r2SCAN+rVV10 gives a zero-bias junction of FE Hf₀.₅Zr₀.₅O₂(001) (Pca2_1) with O-terminated IrO₂(100) on both sides (8 cation planes thick, ordered alloy, rutile IrO2 strained to fit the film, abrupt single-domain model, polarization counted from cubic fluorite, with 1/2 O removed for each outermost cation at its top interface, polarized toward the top interface, at the interface that the polarization points toward) (remark: not checked against measurements; an electrode reconstructed; the film became distorted at an interface; the film reconstructed here) an areal density of contacts from the film's Zr to the electrode's O of 7.6 per nm², a shortest length of contacts from the film's Zr to the electrode's O of 2.00 Å, a mean length of contacts from the film's Zr to the electrode's O of 2.15 Å, an areal density of contacts from the film's O to the electrode's Ir of 3.8 per nm², a shortest length of contacts from the film's O to the electrode's Ir of 2.00 Å and a mean length of contacts from the film's O to the electrode's Ir of 2.04 Å.